With r²SCAN, we obtain for HfGa2Al3 (P-4m2) an Im ε_inter at ħω = 3 eV of 20 and an Im ε_inter at ħω = 5 eV of 12.
With r²SCAN, we obtain for BaPt6B3 (P1) an Im ε_inter at ħω = 3 eV of 13 and an Im ε_inter at ħω = 5 eV of 7.4.
With r²SCAN, we obtain for Y2RhCu3 (Fmmm) an Im ε_inter at ħω = 0.5 eV of 57, an Im ε_inter at ħω = 0.75 eV of 50, an Im ε_inter at ħω = 1 eV of 27, an Im ε_inter at ħω = 1.25 eV of 21, an Im ε_inter at ħω = 1.5 eV of 20 and an Im ε_inter at ħω = 2 eV of 20.
With r²SCAN, we obtain for HfMoTa2 (Immm) an Im ε_inter at ħω = 3 eV of 17 and an Im ε_inter at ħω = 5 eV of 14.
Calculations on Rh5W3 (Amm2) with r²SCAN yield an Im ε_inter at ħω = 0.5 eV of 114, an Im ε_inter at ħω = 0.75 eV of 73, an Im ε_inter at ħω = 1 eV of 50, an Im ε_inter at ħω = 1.25 eV of 46, an Im ε_inter at ħω = 1.5 eV of 38 and an Im ε_inter at ħω = 2 eV of 37.
Calculations on AuGa2Sc4Zn (R-3m) with r²SCAN yield an Im ε_inter at ħω = 3 eV of 14 and an Im ε_inter at ħω = 5 eV of 7.7.
Calculations on AlZnZr (P63/mmc) with r²SCAN yield an Im ε_inter at ħω = 3 eV of 13 and an Im ε_inter at ħω = 5 eV of 12.
Calculations on GaMn3Ti4 (Pmmm) with r²SCAN yield an Im ε_inter at ħω = 3 eV of 18 and an Im ε_inter at ħω = 5 eV of 9.9.
Calculations on LaYSb (I4/mmm) with r2SCAN+rVV10 yield an Im ε_inter at ħω = 3 eV of 9.4 and an Im ε_inter at ħω = 5 eV of 10.
With r²SCAN, we obtain for MgSr2Zn (P4/mmm) an Im ε_inter at ħω = 3 eV of 4.6 and an Im ε_inter at ħω = 5 eV of 2.5.
Calculations on AlCuMg (Fmmm) with r²SCAN yield an Im ε_inter at ħω = 3 eV of 12 and an Im ε_inter at ħω = 5 eV of 3.8.
With r²SCAN, we obtain for CaMg2In4 (I4/mmm) an Im ε_inter at ħω = 3 eV of 11 and an Im ε_inter at ħω = 5 eV of 2.6.
Calculations on B4CaPt6 (P-3m1) with r²SCAN yield an Im ε_inter at ħω = 0.5 eV of 34, an Im ε_inter at ħω = 0.75 eV of 16, an Im ε_inter at ħω = 1 eV of 14, an Im ε_inter at ħω = 1.25 eV of 14, an Im ε_inter at ħω = 1.5 eV of 18 and an Im ε_inter at ħω = 2 eV of 14.
With r2SCAN+rVV10, we obtain for Ba3IrZn (P21/m) an Im ε_inter at ħω = 0.5 eV of 41, an Im ε_inter at ħω = 0.75 eV of 35, an Im ε_inter at ħω = 1 eV of 20, an Im ε_inter at ħω = 1.25 eV of 14, an Im ε_inter at ħω = 1.5 eV of 14 and an Im ε_inter at ħω = 2 eV of 12.
With r²SCAN, we obtain for GaNb6Pt (I4/mmm) an Im ε_inter at ħω = 0.5 eV of 111, an Im ε_inter at ħω = 0.75 eV of 79, an Im ε_inter at ħω = 1 eV of 54, an Im ε_inter at ħω = 1.25 eV of 40, an Im ε_inter at ħω = 1.5 eV of 35 and an Im ε_inter at ħω = 2 eV of 27.
With r²SCAN, we obtain for HfZrPd2Au2In2 (P-4m2) an Im ε_inter at ħω = 3 eV of 12 and an Im ε_inter at ħω = 5 eV of 12.
Calculations on AlCoLa3 (C2/m) with r²SCAN yield an Im ε_inter at ħω = 0.5 eV of 77, an Im ε_inter at ħω = 0.75 eV of 52, an Im ε_inter at ħω = 1 eV of 36, an Im ε_inter at ħω = 1.25 eV of 33, an Im ε_inter at ħω = 1.5 eV of 29 and an Im ε_inter at ħω = 2 eV of 23.
Calculations on B3CoV (Cmcm) with r²SCAN yield an Im ε_inter at ħω = 3 eV of 16 and an Im ε_inter at ħω = 5 eV of 10.
With r²SCAN, we obtain for Al5Ba5P (P-6m2) an Im ε_inter at ħω = 0.5 eV of 19, an Im ε_inter at ħω = 0.75 eV of 17, an Im ε_inter at ħω = 1 eV of 20, an Im ε_inter at ħω = 1.25 eV of 29, an Im ε_inter at ħω = 1.5 eV of 31 and an Im ε_inter at ħω = 2 eV of 18.
With r²SCAN, we obtain for MoTi5Zn2 (I4/mmm) an Im ε_inter at ħω = 3 eV of 16 and an Im ε_inter at ħω = 5 eV of 7.9.
Calculations on AsSeSn2 (R-3m) with r2SCAN+rVV10 yield an Im ε_inter at ħω = 0.5 eV of 11, an Im ε_inter at ħω = 0.75 eV of 2.5, an Im ε_inter at ħω = 1 eV of 1.0, an Im ε_inter at ħω = 1.25 eV of 2.3, an Im ε_inter at ħω = 1.5 eV of 17 and an Im ε_inter at ħω = 2 eV of 60.
With r²SCAN, we obtain for MgRh3Si7 (R-3c) an Im ε_inter at ħω = 3 eV of 20 and an Im ε_inter at ħω = 5 eV of 15.
With r²SCAN, we obtain for Pr2MgGe2 (P4/mbm) an Im ε_inter at ħω = 3 eV of 17 and an Im ε_inter at ħω = 5 eV of 7.3.
With r²SCAN, we obtain for ScCu4Ag (F-43m) an Im ε_inter at ħω = 0.5 eV of 137, an Im ε_inter at ħω = 0.75 eV of 40, an Im ε_inter at ħω = 1 eV of 14, an Im ε_inter at ħω = 1.25 eV of 12, an Im ε_inter at ħω = 1.5 eV of 23 and an Im ε_inter at ħω = 2 eV of 19.
With r²SCAN, we obtain for IrMg3Y3Zn2 (P-62m) an Im ε_inter at ħω = 3 eV of 9.5 and an Im ε_inter at ħω = 5 eV of 6.6.
With r²SCAN, we obtain for Al2Pd5Sc (I4/mmm) an Im ε_inter at ħω = 0.5 eV of 30, an Im ε_inter at ħω = 0.75 eV of 35, an Im ε_inter at ħω = 1 eV of 27, an Im ε_inter at ħω = 1.25 eV of 31, an Im ε_inter at ħω = 1.5 eV of 26 and an Im ε_inter at ħω = 2 eV of 22.
Calculations on Ti2CoCu (Fm-3m) with r²SCAN yield an Im ε_inter at ħω = 3 eV of 18 and an Im ε_inter at ħω = 5 eV of 8.4.
Calculations on CoGeMgRu (F-43m) with r²SCAN yield an Im ε_inter at ħω = 0.5 eV of 21, an Im ε_inter at ħω = 0.75 eV of 27, an Im ε_inter at ħω = 1 eV of 20, an Im ε_inter at ħω = 1.25 eV of 24, an Im ε_inter at ħω = 1.5 eV of 25 and an Im ε_inter at ħω = 2 eV of 18.
With r²SCAN, we obtain for BHf2Ir6 (Fm-3m) an Im ε_inter at ħω = 3 eV of 28 and an Im ε_inter at ħω = 5 eV of 13.
Calculations on ScMgZn (P-62m) with r²SCAN yield an Im ε_inter at ħω = 3 eV of 7.2 and an Im ε_inter at ħω = 5 eV of 10.
Calculations on Ca2NiSn3 (Cm) with r²SCAN yield an Im ε_inter at ħω = 3 eV of 15 and an Im ε_inter at ħω = 5 eV of 5.9.
Calculations on InNi2Sm2 (Cmmm) with r²SCAN yield an Im ε_inter at ħω = 0.5 eV of 61, an Im ε_inter at ħω = 0.75 eV of 49, an Im ε_inter at ħω = 1 eV of 31, an Im ε_inter at ħω = 1.25 eV of 27, an Im ε_inter at ħω = 1.5 eV of 23 and an Im ε_inter at ħω = 2 eV of 18.